DFT results

Within DFT (r2SCAN), BiZnZr [P4/nmm] is found to have an average volume per atom of 23 A^3/atom.